Simulation summary

non-crystalline As2Se3, one NH3 molecule
functional: PBE0-D3(BJ) on r2SCAN+rVV10 geometries
remark: not checked against measurements; a learned potential made the glass; in some cells one of the path's saddles is unconfirmed, so the barrier may be too low, or a lower path may be missing, or counted from a lower form of the glass
barrier to diffusion (highest point of the easiest path through the glass, relative to the lowest site, median over 5 cells): 1.09 eV

V_O near the interface of orthorhombic Hf0.5Zr0.5O2 with its (100) face on amorphous Al2O3, 2.3 Å into the amorphous Al2O3 from interface 1, at a site bonded to 3 Al
functional: HSE06
remark: one site in one model; a lower structure may be missing; this method missed its lab check
transition level above valence band of orthorhombic Hf0.5Zr0.5O2 (+2/0): 4.08 eV
transition level below conduction band of orthorhombic Hf0.5Zr0.5O2 (+2/0): 1.48 eV
transition level above valence band of amorphous Al2O3 (+2/0): 3.67 eV
transition level below conduction band of amorphous Al2O3 (+2/0): 1.77 eV